compound, space group, functional, result
Fe3Ni, R-3m, r²SCAN, calculated density 8.16 g/cm^3; energy relative to competing phases 20 meV per atom; energy of cohesion 4.71 eV/atom; density of states at the Fermi level 0.52 per eV per atom
NaPH₂ (sodium dihydrogen phosphide), No. 82, r²SCAN, heat of formation -0.25 eV/atom